First-principles data

Compound  System  Method  Remark  Result
vacant Ge site near the boundary between HfO2 and a Ge(001) substrate  1.8 Å inside the Ge from Ge/HfO2 interface 1 (top (001) face of Ge), site with 4 bonds to Ge  TASK  one site in one model; the defect moves or rebonds away from this site; includes a wider rearrangement of the stack; not converged with the cell's size; the same calculation in HSE06 missed its lab check  spacing of the (q/q−1) and (q+1/q) charge transition levels, U_eff = ε(q/q−1) − ε(q+1/q), at q = +2 1.13 eV; spacing of the (q/q−1) and (q+1/q) charge transition levels, U_eff = ε(q/q−1) − ε(q+1/q), at q = +1 0.69 eV
O vacancy decorated with 2 H atoms in the interfacial region of HfO2 on Si(001)  depth 1.1 Å into a-HfO2 above interface 1, the upper Si(001) face  TASK  one site in one model; one charge is only metastable; the same calculation in HSE06 missed its lab check  +2/+1 CTL with respect to the VBM of Si 1.74 eV; +1/0 CTL with respect to the VBM of Si -0.37 eV
α-SnO  H-Na pair (H_i–Na_Sn), charge 0, C1 symmetry, atom: the defect's Na, with 4 O and 1 H as neighbours  DFT-r2SCAN  -  Einstein frequency along the stiffest axis (all other atoms fixed) 275 1/cm; Einstein wavenumber along the intermediate principal axis (all other atoms fixed) 196 1/cm; ν̃_E (softest axis, all other atoms fixed) 164 1/cm
theta-Al2O3  N-Hf pair (N_O–Hf_Al), charge -1, spin 1/2, on the Al site with 6 O at a mean 1.93 Å and the O site with 4 Al at a mean 1.93 Å, about Cs symmetry, nucleus: Al with 6 O at 1.80 to 1.97 Å, 3.06 Å from the atom with the most spin, mean of 2 alike  PBEsol on HSE06 geometries  the isotropic part lacks core polarization  isotropic hyperfine parameter a for ²⁷Al 77.3 MHz; ²⁷Al dipolar hyperfine coupling b (A∥ = a_iso + 2b) 1.55 MHz
beta-Ga2O3  oxygen divacancy (V_O–V_O), charge +1, spin 1/2, on the O site with 3 Ga at a mean 1.91 Å and the O site with 3 Ga at a mean 1.87 Å, about C1 symmetry, nucleus: Ga with 2 O at 1.90 to 1.92 Å and 1 Ga at 2.56 Å, with the most spin  DFT-HSE06  this charge is never the stable one; the isotropic part lacks core polarization  ⁶⁹Ga principal hyperfine coupling constant (smallest in magnitude) 240 MHz; intermediate-magnitude principal value of the ⁶⁹Ga hyperfine tensor 251 MHz; ⁶⁹Ga A-tensor eigenvalue of largest magnitude 447 MHz
gaseous SbMe2(NEtMe)  name: (ethylmethylamido)dimethylantimony  ωB97X-D3(BJ)  -  zero-point energy EZP 5.005 eV
H2O adsorbed on Mo(321) precovered with 2.4 (Cp) per nm²  1.67 nm² cell  rev-vdW-DF2  the layer has a lower arrangement that the search missed  Bader charge on the adsorbate (net) -0.10 e; adsorption-induced work function shift Δφ 0.02 eV; highest unscaled harmonic adsorbate frequency ω_max 3527 1/cm
a Si vacancy near the interface of SiO2 on 4H-SiC(1-100)  5.5 Å into the 4H-SiC from interface 1, at a site bonded to 4 C  DFT-HSE06  one site in one model; this method missed its lab check  spacing of the (q/q−1) and (q+1/q) charge transition levels, U_eff = ε(q/q−1) − ε(q+1/q), at q = -2 0.41 eV; spacing of the (q/q−1) and (q+1/q) charge transition levels, U_eff = ε(q/q−1) − ε(q+1/q), at q = -3 0.45 eV
second transition state in the aqueous cleavage of the Si-H bond of Si(SiH3)2(OH)-H (a cluster model of silicon) by F⁻ with NH4⁺  3 further explicit waters, etchant at 1 mol/L, its parts already together, associative path; at this point: Si-H breaks and H transfer  ωB97M-V/SMD//B3LYP-D4  -  Si-H Wiberg bond order (bond to the leaving group) 0.24; intrinsic atomic orbital partial charge on the central silicon atom 1.03 e; IAO charge q(H) of the leaving atom -0.28 e
clean (110) surface of GaAs  surface Ga atom (bonded to 3 As, and to O of the adsorbate; 0.5 Å below the adsorbate-free surface's top heavy atom; one of 2 alike) beside intact adsorbed O2, adsorbed at an areal density of 0.74/nm²  r2SCAN ΔSCF on r2SCAN+rVV10 geometries  its lab check passed, but had no case like this; a bond of the surface opens  gallium 2p3/2 core-electron binding energy shift (ΔCEBE) from the same level in the substrate 0.26 eV; Ga 2p3/2 CLS in the initial-state approximation, relative to the substrate peak -0.12 eV; Ga 2p3/2 core-level shift from the substrate line (final-state part only) 0.38 eV
initially bare Si(100), with buckled dimers (p(2×2)), after adding 13.5 F per nm²  one impact of a neutral 25 eV He atom, incident along the normal, on a line that passes 0.72 Å from F 1.0 Å above the top and 1.81 Å from Si 0.2 Å below the top, slab at 0 K, depths below the host's highest atom, negative above it  r2SCAN molecular dynamics  one trajectory, not a mean  distance from the projectile to the nearest atom at 77.1 fs 3.19 angstrom
non-crystalline In–Ga–Zn oxide with [In]:[Ga]:[Zn] = 1:3:6  O atom (neighbours Ga at 1.85 Å (which has 4 O), Zn at 2.01 Å (3 O), Zn at 2.07 Å (5 O), Ga at 2.13 Å (5 O); 2.76 Å from the defect) at an O vacancy (charge 0; the missing O was bonded to 1 Ga and 3 Zn; nearest metals Zn at 1.7 Å, Zn at 1.7 Å, Zn at 1.9 Å, Ga at 2.1 Å and Ga at 3.3 Å)  r2SCAN with half a core hole  such values missed their lab check; a learned potential made the glass  O K-edge XANES onset shift (same atom, with defect minus without) -0.19 eV; E_centroid(with defect) − E_centroid(without defect) for the same atom's O K-edge absorption -0.20 eV
adlayer of vtms on Al/Cu-terminated η2-CuAl(001) (axes b < c < a)  1.23 nm² cell, vtms: vinyltrimethylsilane, SiC5H12  r2SCAN+rVV10//rev-vdW-DF2  not checked against measurements; the surface itself rearranges; a forced packing, past saturation  mean adsorption energy per adsorbate at 4.1 per nm² (negative values mean binding) -0.17 eV
single-layer ZrSe2 stacked on polar single-layer CuBiP2Se6  cells: √3×√3 on 1×1, rotation: 30°, strained to fit: polar layer, its dipole: toward ZrSe2, its contact side: with Cu  optB86b-vdW  not checked against measurements  VBM relative to the vacuum level above -5.697 eV; conduction band minimum relative to the top vacuum level -5.316 eV
Ir(CH2CHCH2)3 adsorbed on Ir(211) already carrying 2.2 CH2CHCH2 adsorbates per square nanometre  1.82 nm² surface supercell  RPBE//rev-vdW-DF2  a rough estimate, and no saddle; the path's top lies elsewhere  barrier to passage of the molecule through the surface layer, measured from the gas phase 3.89 eV
As vacancy near the heterointerface of Al0.25Ga0.75As grown pseudomorphically on GaAs(001)  depth 9.2 Å in GaAs from interface 1, 4 Ga nearest neighbours  DFT-r2SCAN  one site in one model; a metastable level in HSE06; the defect moves or rebonds away from this site; not converged with the cell's size; the same calculation in HSE06 missed its lab check  Fermi level position above the GaAs VBM where the stable charge state changes between -1 and -2 0.74 eV; Fermi level position above the GaAs VBM where the stable charge state changes between -2 and -3 0.50 eV